Simulation summary

TaW2ReS8 in P2/m
functional: r2SCAN+D3(BJ)
average W-site bond length (6 nearest neighbors): 2.418 Å

ZrW3N4 in C2/m, No. 12
functional: GGA-PBEsol
average W-site bond length (6 nearest neighbors): 2.208 Å

WNb3C2N2 in Pm
functional: r²SCAN
average W-site bond length (6 nearest neighbors): 2.197 Å

ZrW5N6 in C2/m, No. 12
functional: GGA-PBEsol
average W-site bond length (6 nearest neighbors): 2.243 Å

NbWTiVO8 in Cm, No. 8
functional: DFT-LDA
average W-site bond length (6 nearest neighbors): 1.960 Å

SnWS2Se2 in Cm
functional: rVV10
average W-site bond length (6 nearest neighbors): 2.527 Å

MoVW2Se8 in P2/m, No. 10
functional: rev-vdW-DF2
average W-site bond length (6 nearest neighbors): 2.551 Å

WPtSe2Te2 in P2/m, No. 10
functional: rev-vdW-DF2
average W-site bond length (6 nearest neighbors): 2.612 Å

HfTa2W4N7 in C2/m
functional: GGA-PBE
average W-site bond length (6 nearest neighbors): 2.287 Å

HfW2N3 in P2/m, No. 10
functional: r²SCAN
average W-site bond length (6 nearest neighbors): 2.203 Å

TaWSe4 in P2/m, No. 10
functional: rev-vdW-DF2
average W-site bond length (6 nearest neighbors): 2.570 Å

WPtSe4 in P2/m, No. 10
functional: rVV10
average W-site bond length (6 nearest neighbors): 2.582 Å